First-principles data

compound; symmetry; case; method; result; experiment
ziesite (copper divanadate); -; -; Meep, on r²SCAN+U with the gap of HSE06; "WGP extinction ratio at 193 nm 41.5 dB; TM transmittance of the wire-grid polarizer at 193 nm 27 %"; -
K4MgP14; P1; temperature: 300; Boltzmann equation in PET-MAD, on a structure that the potential relaxed and DFT didn't; MLIP-BTE average phonon linewidth normalized by frequency at room temperature 8.24 %; -
cubic scandium sesquioxide; Ia-3; -; r²SCAN; formation energy -3.87 eV/atom; formation enthalpy -3.957 eV/atom (C-type (bcc), 298.15 K)
Ra2LuTaO6; Fm-3m; -; PBE0; low-frequency dielectric constant 32.0; -
K4ZnSeS2; P-1; (11-1) surface; r²SCAN; surface energy 0.27 J m⁻²; -
Ca2AgBiTe4; Cmmm; -; r²SCAN+rVV10; net magnetization 0.00 μB per atom; -
AgGa3; Pm-3m; (221) surface; r²SCAN+rVV10; surface energy 0.62 J m⁻²; -
Y5Co2Bi; I4/mcm; -; GGA-PBEsol; signed spin polarisation of the current (majority +, minority −) 0.00 %; -
ordered Rb0.5K0.5BaTiNbO6; Pm; -; r²SCAN; formation energy -3.07 eV/atom; -
Cu3Se4; Amm2; -; r²SCAN+rVV10; "intermediate-to-maximum principal plasma frequency ratio 0.45; flat-surface absorptance averaged over the solar spectrum 62 %; visible light transmittance of a film 10 nm thick 40 %; localized surface plasmon resonance quality factor −ε1/ε2 at 633 nm 0.00; R at 633 nm 37 %; polarization contrast in reflectance at 633 nm 31 points"; -
LiPdH; P4/mmm; -; r²SCAN with the coupling to phonons; linear specific heat coefficient γel (r2SCAN, incl. any SOC correction) 1.38 mJ/(mol K²); -
Sc3TiN3; Cm; -; r²SCAN; "calculated density 4.22 g cm⁻³; energy above the lowest-energy combination of other phases 57 meV atom⁻¹; density of states at the Fermi energy 0.42 per eV per atom"; -
Ni2O3 (nickelic oxide); R-3c; (10-14) face; r²SCAN; surface energy 1.49 J m⁻²; -
TlBiHfTiO6; R3m; -; r²SCAN with the gap of HSE06, with independent particles; "film k at 532 nm 0.00; n (film, λ = 532 nm) 2.48"; -
ordered Sn0.25Ge0.5Si0.25; I-42d; -; HSE; average volume per atom 24.7 Å³ per atom; -
Si5As2; C2/m; (100) face; r²SCAN; surface energy 0.92 J m⁻²; -